DFT results

Within HSE06 hybrid DFT, Zr on Sc's site next to a vacancy of O in cubic Sc2O3 (Ia-3) (in its lowest form at each charge) (remark: not checked against measurements) is found to have a ΔV_rel (q = +1, EF = EV) of 1.5 Å³, a relaxation volume for q = +1, EF at the CBM of 2.8 Å³, a lowest (most negative or least positive) strain derivative of the formation energy among defect orientations, (001) biaxial tension, charge state +1, Fermi level at the valence band maximum of -33 meV/%, a maximum dE_f/dε over defect orientations for biaxial tensile strain in the (001) plane, q = +1, EF at the VBM of -8 meV/%, a strain derivative of the defect formation energy for uniaxial stress along [110] (tensile strain positive), charge state +1, EF at the VBM, minimum over defect orientations of -14 meV/% and a maximum strain derivative of the defect formation energy over orientations, uniaxial tension along [110], charge state +1, Fermi level at the VBM of 4 meV/%.